According to MS-B86bl, orthorhombic La6SnPbO4 [Cmmm] (remark: doubtful: it includes the strain energy of another functional's geometry) has a mixing energy relative to La3SnO2 and La3PbO2 in the I4/mmm structure of 0.254 meV/atom.